DFT results

compound; space group; system; method; remark; result
elpasolite cesium sodium yttrium chloride; -; -; optB88-vdW; -; calculated E_gap 5.09 eV
Au3 Mg2; #164; -; DFT (PBEsol); -; E_form -0.39 eV per atom
NiSi2; Fm-3m; +3.6% shear strain between [001] and [110]; GFN1-xTB (tight binding); -; minimum optical phonon frequency ω_min at the Γ point (imaginary modes negative) 163.2 1/cm
Ba2 Cu3 Lu1 O6; #123; -; DFT (PBEsol); doubtful: the average over energy may be far from the value at the Fermi level itself, and can even change the other way; density of electronic states g(E) within roughly 0.4 eV on either side of the Fermi level 0.381 states/eV per atom
MoSe2; -; sheet; DFT (PBEsol); -; "hole conductivity effective mass (directional harmonic mean) 0.640 m0; average in-plane Young's modulus of the sheet 113.5 N/m"
Nb1 P2 Ta1; #7; Pc ordering, 75% unlike pairs; DFT (PBEsol); -; energy per atom referenced to the C2 atomic arrangement -0.022 meV/atom
Cd2 Se1 Te1; #156; -; PBE+D3(BJ); -; atomic volume 31.9 Å3/atom
C4 Cr1 Ti2 V1; #12; (100) biaxial strain, ε = -0.8%; DFT (r2SCAN); -; "longest Ti–X distance (X = first-shell neighbor) 2.130 Å; out-of-plane strain ε⊥ for the (100) orientation 0.458 %"
LuNi4Sn; F-43m; +1% biaxial strain in the (001) plane; DFT (PBEsol); -; "ρ 10.63 g/cm3; average nearest-neighbor distance ⟨dNN⟩ 2.564 Å; shortest center-to-vertex distance in the Ni coordination polyhedron 2.428 Å; longest Ni–X distance (X = first-shell neighbor) 2.463 Å; out-of-plane strain ε⊥ for the (001) orientation -1.158 %"
Sc2AgCu; P4mm; -; DFT (PBEsol); -; "density of electronic states g(E) within roughly 0.2 eV on either side of the Fermi level 1.311 states/eV per atom; mean Fermi speed 1.682 10⁵ m/s"
O8 Si1 Ti3; #148; -; DFT (PBEsol); -; calculated minimum vertical band gap 2.094 eV
B4 Lu4 Ni13; #65; -; DFT (PBE); -; E_form -0.40 eV per atom
Ge4 S1 Se2 Te1; #6; (001) biaxial strain, ε = +1%; DFT (PBEsol); doubtful; electron band mass 0.22 m0
TiZrGe; Cmcm; -2.4% biaxial strain in the (001) plane; DFT (PBEsol); -; "longest Ti–X distance (X = first-shell neighbor) 3.322 Å; out-of-plane strain ε⊥ for the (001) orientation 1.718 %"
Li4SrSe2Cl2; P4/mmm; -; PET-MAD-S 1.6 (machine-learned potential); -; E_form -1.77 eV per atom
Hg1 Pb1 Se2; -; isolated sheet, in-plane εxx = εyy = -0.75%; DFT (r2SCAN); doubtful; EA 5.32 eV